DFT results

surface reaction RhF6_ads → RhF5_ads + F_ads on Rh(111) with 23.8 × 10¹⁴ cm⁻² of preadsorbed B, simulation cell of 1.01 nm² in the surface plane | RPBE//rev-vdW-DF2 (remark: the layer has a lower arrangement that the search missed; the surface itself rearranges; counts from the reactant's rearranged layer; the top lies below the separated reactants or products) | E_TS relative to the gas-phase reactant: -6.61 eV
HCOOH* → HCOO* + H* step on the (0001) facet of Ru precovered with 1.3 COD per nm², 1.59 nm² cell, cod: 1,5-cyclooctadiene | rev-vdW-DF2 (remark: this method missed its lab check on clean surfaces' barriers; any barrier to entering the layer is left out) | E_TS relative to the gas-phase reactant: -0.57 eV
dissociation of adsorbed MoO2F2 into adsorbed MoOF2 and O on O-precovered Mo(110) (10.7 O atoms per nm²), simulation cell of 1.12 nm² in the surface plane | rev-vdW-DF2 (remark: this method missed its lab check on clean surfaces' barriers; the layer has a lower arrangement that the search missed; the barrier may be far too high, as the path may not begin at the reactant's lowest pose; the layer rearranges into a higher form than its reference, and a lower one may exist) | E_TS relative to the gas-phase reactant: -1.57 eV
the reaction SiH2I2* → SiHI2* + H* on Si/Ti-terminated C54-TiSi2(131) (axes a < b < c) | optB88-vdW//rev-vdW-DF2 (remark: the same calculation in rev-vdW-DF2 missed its lab check; it probably has a faster way to split) | E_TS relative to the gas-phase reactant: -1.88 eV
reaction Ni(CH2CHCH2)(Cp)* → Ni(Cp)* + CH2CHCH2* on Ni/Si-terminated NiSi(111) precovered with 5.2 Cl per nm², simulation cell of 1.16 nm² in the surface plane | RPBE//rev-vdW-DF2 (remark: the layer rearranges into a higher form than its reference, and a lower one may exist; the search may have missed a lower arrangement of the layer) | E_TS relative to the gas-phase reactant: 2.28 eV
SiCl4* → SiCl3* + Cl* step on CoSi2(111) with Si termination and 9.0 Cl per nm² preadsorbed, simulation cell of 1.12 nm² in the surface plane | rev-vdW-DF2 (remark: this method missed its lab check on clean surfaces' barriers; the barrier may be too high, as the path starts above the reactants' lowest state; the saddle has no imaginary mode on a rigid slab; the surface itself rearranges; the layer rearranges into a higher form than its reference, and a lower one may exist; may include a further rebuilding of the surface; the saddle is mainly another motion than the bond's breaking) | E_TS relative to the gas-phase reactant: 2.91 eV | transition-state destabilization relative to the clean surface, both energies referenced to the gas (positive = less stable): 2.26 eV
the reaction (CH3)2NNH2* → CH3N(CH2)NH2* + H* on Ir(111) precovered with 2.9 CH2CHCH2 per nm², 1.03 nm² cell | RPBE//rev-vdW-DF2 (remark: the layer rearranges into a higher form than its reference, and a lower one may exist; any barrier to entering the layer is left out) | E_TS relative to the gas-phase reactant: 1.53 eV
TaBr5* → TaBr4* + Br* on TaSi2(10-12), Si-terminated, 3.9 N(CH3)2 nm⁻² precoverage, simulation cell of 1.53 nm² in the surface plane | optB88-vdW//rev-vdW-DF2 (remark: the same calculation in rev-vdW-DF2 missed its lab check on clean surfaces' barriers; the surface itself rearranges) | E_TS relative to the gas-phase reactant: -0.28 eV
dissociation of adsorbed AlH(CH3)2 into adsorbed Al(CH3)2 and H on Al/Ir-terminated IrAl(110) at a preadsorbed Ir coverage of 15.6 nm⁻², simulation cell of 1.02 nm² in the surface plane | RPBE//rev-vdW-DF2 | E_TS relative to the gas-phase reactant: -1.98 eV
surface reaction SiH2I2* → SiH2I* + I* on CsCl-type RuSi (110), Ru/Si-terminated, carrying 12.3 F per nm² beforehand, simulation cell of 0.97 nm² in the surface plane | RPBE//rev-vdW-DF2 (remark: the layer has a lower arrangement that the search missed; the surface itself rearranges; counts from the reactant's rearranged layer; the top may be too high, as its layer is in a higher form than the reactant's; may include a further rebuilding of the surface; only an estimate, as no saddle converged; further bonds break past the saddle) | E_TS relative to the gas-phase reactant: 2.68 eV
Ni(CH2CHCH2)2* → Ni(CH2CHCH2)(CH2CHCH)* + H* on NiSi2(111), Si-terminated, 2.6 N(CH3)2 nm⁻² precoverage, simulation cell of 1.15 nm² in the surface plane | RPBE//rev-vdW-DF2 | E_TS relative to the gas-phase reactant: 1.47 eV | transition-state destabilization relative to the clean surface, both energies referenced to the gas (positive = less stable): 1.58 eV
the reaction Cu(hfac)2* → Cu(hfac)* + hfac* on Al-terminated θ-CuAl2(001) precovered with 21.9 Cu per nm², 1.83 nm² cell, hfac: hexafluoroacetylacetonate | r²SCAN+rVV10//rev-vdW-DF2 (remark: the same calculation in rev-vdW-DF2 missed its lab check on clean surfaces' barriers; the surface itself rearranges; counts from the reactant's rearranged layer; the layer is metastable; only an estimate, as no saddle converged) | E_TS relative to the gas-phase reactant: -3.92 eV
reaction WOCl4* → WCl4* + O* on Si-terminated tetragonal WSi2(112) precovered with 4.8 CH3 per nm², simulation cell of 1.24 nm² in the surface plane | RPBE//rev-vdW-DF2 | E_TS relative to the gas-phase reactant: 2.31 eV
Si3H8* → SiH3SiHSiH3* + H* on NbSi2(10-12), Si-terminated, 7.8 CH3 nm⁻² precoverage, simulation cell of 1.53 nm² in the surface plane | optB88-vdW//rev-vdW-DF2 (remark: the same calculation in rev-vdW-DF2 missed its lab check on clean surfaces' barriers; the barrier may be too high, as the path starts above the reactants' lowest state; the surface itself rearranges; the layer rearranges into a higher form than its reference, and a lower one may exist; may include a further rebuilding of the surface) | E_TS relative to the gas-phase reactant: 0.95 eV
the reaction Al(CH3)2(Cp)* → Al(CH3)2* + (Cp)* on Al-terminated Ni2Al3(10-11) | r²SCAN+rVV10//rev-vdW-DF2 (remark: the same calculation in rev-vdW-DF2 missed its lab check) | E_TS relative to the gas-phase reactant: -1.80 eV
reaction H2* → 2 H* on Al-terminated γ-TiAl(110) precovered with 13.9 N per nm², simulation cell of 1.37 nm² in the surface plane | rev-vdW-DF2 (remark: this method missed its lab check on clean surfaces' barriers; the layer has a lower arrangement that the search missed; the surface itself rearranges; counts from the reactant's rearranged layer; the top may be too high, as its layer is in a higher form than the reactant's; may include a further rebuilding of the surface; a lower path may have been missed) | E_TS relative to the gas-phase reactant: 0.30 eV